DFT results

- amorphous InGaZnO4 (cooled at 3 K/ps), In atom (bonded to 6 O; to 5 O without the defect; 2.69 Å from the defect) at interstitial H (charge +1; as a hydroxyl; nearest metals Ga at 2.5 Å, Ga at 2.6 Å, In at 2.6 Å, In at 2.7 Å and In at 2.7 Å): LAK on r2SCAN geometries (remark: such values missed their lab check, which had only other elements; a learned potential made the glass; the sign means little, as η is near 1) ¹¹⁵In nuclear quadrupole coupling constant (C_Q) -285 MHz